Calculated properties

crystal & space group & method & K$_{0}$ [GPa] \\
\hline
Sr$_{2}$SeF$_{2}$ & I4/mmm & PET-MAD-S 1.6 (machine-learned potential) & 54 \\
RbTaOIBr$_{3}$ & P1 & rVV10 & 18 \\
VNO5 & P4/nmm & PET-OMat-S+D3(BJ) (machine-learned potential) & 78 \\
BaZnGa2Ge & I-4m2 & GGA-PBEsol & 56 \\
Sr3AuN & Pm-3m & GGA-PBEsol & 46 \\
SrCa2F6 & P-31m & PET-MAD-S 1.6+D3(BJ) (machine-learned potential) & 56 \\
Mg2ZrSO3 & Cm & GGA-PBEsol & 97 \\
Cs$_{4}$TlI$_{3}$Cl$_{2}$ & P1 & GGA-PBEsol & 11 \\
Ti$_{3}$Ir$_{2}$ZnGaAl$_{2}$ & Amm2 & SevenNet-l3i5 (machine-learned potential) & 142 \\
Y$_{2}$AuCu & Amm2 & PET-MAD-S 1.6 (machine-learned potential) & 74 \\
In$_{6}$Te$_{3}$SeS$_{2}$ & P1 & SevenNet-l3i5+D3(BJ) (machine-learned potential) & 22 \\
Na$_{2}$SbInTe$_{4}$ & P2/m & GGA-PBEsol & 31 \\
NiZnTe & F-43m & PET-OMat-S (machine-learned potential) & 90 \\
Hf3SnC & Pm-3m & PET-OMat-S (machine-learned potential) & 136 \\
LaScCu₂O₄ & P-3m1 & GGA-PBEsol & 120 \\
Ba2Cd2P2O & I4/mmm & MACE-MPA-0 (machine-learned potential) & 59 \\
BeZnS$_{2}$ & Pmc2$_{1}$ & PET-OMat-S+D3(BJ) (machine-learned potential) & 86 \\
Ge9Si & R3m & PET-OMat-S (machine-learned potential) & 58 \\
NaLuTe$_{2}$ & R$\bar{3}$m & PET-OMat-S (machine-learned potential) & 30 \\
Sc$_{3}$Co$_{2}$Ga & P4/mmm & PET-OMat-S (machine-learned potential) & 98 \\
YPt5As & P4/mmm & GGA-PBEsol & 200 \\
CuHg$_{2}$GaS$_{4}$ & I$\bar{4}$ & GGA-PBEsol & 72 \\
Cs2NaInI4 & P2/m & PET-MAD-S 1.6 (machine-learned potential) & 12 \\
SiGeS2Se2 & P21 & rVV10 & 18 \\
V$_{2}$Al$_{3}$Zn$_{3}$ & C222 & MACE-MPA-0 (machine-learned potential) & 114 \\
ordered GaSi$_{0.25}$Ge$_{0.75}$P & Cm & PET-MAD-S 1.6 (machine-learned potential) & 76 \\
In$_{3}$As$_{2}$ & R$\bar{3}$m & GGA-PBEsol & 58 \\
NiAg3 & P4/mmm & HSE & 105 \\
TaW & Cmme & PET-OMAD-S (machine-learned potential) & 229 \\
BaAgGa$_{3}$ & I4mm & GGA-PBEsol & 57 \\
Cs$_{2}$HgSnS$_{4}$ & C2 & PET-OMat-S (machine-learned potential) & 19 \\
Nb$_{4}$N$_{2}$PAs & P$\bar{6}$m2 & GGA-PBEsol & 229 \\